Computed values

LaMg3 in Fm-3m, r2SCAN structure; r²SCAN; average carrier speed at the Fermi level: 6.12 ×10⁵ m/s
Heusler LiIrGa2, r²SCAN geometry; LAK; average carrier speed at the Fermi level: 9.81 ×10⁵ m/s